{"compound": "[AlCl(H₂O)₅]²⁺(aq)", "system": "octahedrally coordinated, singlet spin state", "method": "B3LYP-D4/C-PCM with no outer waters", "aluminum–chlorine bond length [Å]": 2.239, "r_min(Al–O_water) [Å]": 1.915, "maximum Al–O(water) bond length [Å]": 1.935}
{"compound": "tetragonal (P42/nmc) Hf0.5Zr0.5O2 with Gd on 6.25% of the cation sites and F on 3.12% of the anion sites", "system": "stress-free, one quasi-random Hf15Zr15Gd2O62F2 cell", "method": "PBEsol", "remark": "the same calculation in r2SCAN+rVV10 missed its lab check", "mean static dielectric constant at fixed strain": 50.5, "lowest eigenvalue of the clamped static dielectric tensor": 20.9, "intermediate principal value of the clamped static dielectric tensor": 63.1, "largest principal static dielectric constant at fixed strain": 67.4}